DFT results

[HSEsol] KAg3Cu4Al8Te16 [I-4]: magnetic moment = 0.00 μB per atom
[HSEsol] Cu₂ZnSnSe₃S [P1]: magnetic moment = 0.00 μB per atom
[r2SCAN] Gd₄SiS₃ [I4/mmm]: magnetic moment = 0.00 μB per atom
[r2SCAN] La₁₂Ni₆Al [Im3̄]: magnetic moment = 0.00 μB per atom
[r2SCAN+rVV10] β-BaCu₂S₂: magnetic moment = 0.00 μB per atom
[HSE06] CaBiO3 [P21/c]: magnetic moment = 0.00 μB per atom
[r2SCAN] V₂₀GaSi₄C₇ [Cmm2]: magnetic moment = 0.00 μB per atom
[HSE06+D3] CTe₇S₁₆ [R3̄m]: magnetic moment = 0.00 μB per atom
[r2SCAN] TbTh₃ [Pm3̄m] (remark: 4f moments left out): magnetic moment = 0.00 μB per atom
[r2SCAN] ZnGa3ON3 [P1]: magnetic moment = 0.00 μB per atom
[r2SCAN+rVV10] Ca₁₁Cu₄In₉ [Cmmm]: magnetic moment = 0.00 μB per atom
[r2SCAN+rVV10] Bi₂Ge₂S₅ [P3̄m1]: magnetic moment = 0.00 μB per atom